We ran ωB97M-V//ωB97X-D3(BJ) on gaseous In(MeCp)Me2 (name: dimethyl(methylcyclopentadienyl)indium) and found that its indium 5p content of the orbital containing the added electron in the rearranged negative ion is 45 %, its indium 5s content of the orbital containing the added electron in the rearranged negative ion is 21 %, its carbon 2p content of the orbital containing the added electron in the rearranged negative ion is 19 %, its hydrogen 1s content of the orbital containing the added electron in the rearranged negative ion is 4 %, its fraction of the rearranged anion's excess-electron orbital lying outside the occupied free-atom shells is 6 % and its root-mean-square radius of the orbital occupied by the excess electron in the rearranged anion is 2.4 angstrom. When gaseous InMeF(dmp) (name: (3-dimethylaminopropyl)fluoro(methyl)indium) is calculated with ωB97M-V//ωB97X-D3(BJ) (remark: the ion is at best metastable), the indium 5p content of the orbital containing the added electron in the rearranged negative ion is 49 %, the indium 5s content of the orbital containing the added electron in the rearranged negative ion is 20 %, the carbon 2p content of the orbital containing the added electron in the rearranged negative ion is 12 %, the carbon 2s content of the orbital containing the added electron in the rearranged negative ion is 5 %, the fraction of the rearranged anion's excess-electron orbital lying outside the occupied free-atom shells is 6 % and the root-mean-square radius of the orbital occupied by the excess electron in the rearranged anion is 2.4 angstrom.